Computed values

SnHgSe2 (P63mc) by vdW-DF2 → calculated band gap E$_{g}$ 0.61 eV
LaYTa2O8 (P2) by PBEsol → lowest zone-center optical phonon frequency (negative if imaginary) 107.8 cm⁻¹, mean high-frequency relative permittivity 4.730, orientationally averaged refractive index in the long-wavelength limit 2.175
Zn$_{3}$BeO$_{4}$ (I$\bar{4}$2m) by HSE06 → V/N 10.4 Å^3/atom
hexagonal PdTe, [0001] axis strained uniaxially by -0.75% by HSE06 (remark: doubtful) → average v$_{F}$ 6.875 10⁵ m/s
AgPt$_{3}$Ru$_{2}$ (P4/mmm), fixed Ru$_{2}$Ni$_{3}$Ag cell by r2SCAN → DOS near E$_{F}$ (about ±0.2 eV) 1.000 states/eV per atom
CuPdLa$_{2}$Ge$_{2}$ (P$\bar{6}$m2), fixed La$_{2}$NiCuGe$_{2}$ cell by HISS+SOC → calculated band gap E$_{g}$ 0.00 eV
Li$_{2}$GeSe$_{3}$ (Cc) by PBEsol → E$_{f}$ -0.76 eV/atom
Zn$_{2}$Cu$_{2}$CaB (P4/mmm) by PET-OMat-S (machine-learned potential) → C$_{44}$ 45.57 GPa, VRH Poisson's ratio 0.285, longitudinal sound velocity v$_{l}$ (polycrystalline) 5.084 km s⁻¹, isotropic aggregate V$_{S}$ 2.786 km s⁻¹, Θ$_{D}$ (elastic) 371.8 K